crystal, space group, case, experiment, functional, remark, result
3R-molybdenum diselenide, -, -, -, optB86b-vdW, -, volume 20.5 Å³ per atom
"GaSb with 40% AlSb, doped with 10^18 cm⁻³ Zn, grown at 520 °C with anion share 0.5 and 10^−3 bar of hydrogen, annealed at 350 °C", -, -, -, our DFT code (r²SCAN), "in holes, at the solubility limit", log10 of the doping limit per cm³ 20.45
In3SnI5, P-3m1, (10-11) surface, -, r²SCAN+rVV10, -, surface energy 0.13 J/m²
yttrium sulfide (Y2S3), "R-3c, No. 167", -, "Y2S3 (P21/m): formation enthalpy = -1180 kJ/mol, or -2.446 eV/atom (298 K)", r²SCAN+rVV10, -, energy of formation -2.40 eV per atom
"GaIn3As4 strained by +0% and capped with CdS, cation layer first", -, -, -, PBEsol, -, size of the barrier's strain 2.68 %
"WS2 (dopant: Nb, doping density: 10^20.6/cm³, growth: 1100 °C at anion share 0.7)", -, -, -, VASP (PBEsol with hybrid band edges), "in holes, at the solubility limit", log10 of the doping limit per cm³ 20.44
cesium strontium hydride CsSrH3, "Pm-3m, No. 221", -, -, HSE06, -, calculated least direct gap 3.85 eV
"GaAs, doped with 10^19 cm⁻³ Be and 10^17.5 cm⁻³ O, grown at 600 °C with anion share 0.3", -, -, -, VASP (PBEsol with hybrid band edges), -, log10 of the holes per cm³ 18.99; acceptor level 0.0202 eV; log10 of the compensating charge per cm³ 17.49; supersaturation 1.67 eV
BaZn intermetallic, "Pm-3m, No. 221", (221) surface plane, -, PBE, -, surface energy 0.46 J/m²
"WSe2 (dopant: Nb, doping density: 10^20.7/cm³, growth: 700 °C at anion share 0.6)", -, -, -, VASP (PBEsol with hybrid band edges), -, log10 of the holes per cm³ 20.70; log10 of the solubility per cm³ 20.46; supersaturation 0.117 eV
ZrGa2Al intermetallic, "I-4m2, No. 119", -, -, r2SCAN, -, density 6.20 g/cm³; cohesive energy 4.27 eV/atom; states at Fermi level 0.27 per eV per atom
TmCuPb intermetallic, "P6_3mc, No. 186", (10-12) surface plane, -, RPBE, -, adsorption energy of C by RPBE 2.24 eV
PbBrF, P4/nmm, -, -, r2SCAN, -, density 7.52 g/cm³; energy above competing phases -40 meV/atom
GeS4Th5, "I4/mmm, No. 139", (001) surface plane, -, PBE, -, surface energy 0.80 J/m²
calcium germanide CaGe, "Cmcm, No. 63", (010) surface plane, -, r2SCAN, -, work function 1.99 eV
barium cadmium zinc oxide Ba5Cd4Zn6O15, "Immm, No. 71", -, -, HSE06, -, calculated band gap 2.20 eV